Simulation summary

Q: What does PBEsol give for TeS (space group P1) (biaxial ε<sub>∥</sub> = -3%, (001) plane)?
A: The cell volume per atom is 25.1 Å³/atom.

Q: What does PBEsol give for SrZn<sub>2</sub>O<sub>3</sub> (strontium zinc oxide) (space group Immm)?
A: The heat of formation is -1.91 eV per atom.

Q: What does PBEsol+D3 give for KLaS2 (space group R-3m) (+3% uniaxial strain along [1-100], other dimensions held)?
A: The min. optical phonon freq. at Γ (imag. as negative) is 89.97 cm^-1.

Q: What does TASK give for CaMg<sub>2</sub>S<sub>3</sub> (calcium magnesium sulfide) (space group P-3m1)?
A: The calculated min. direct gap is 4.813 eV.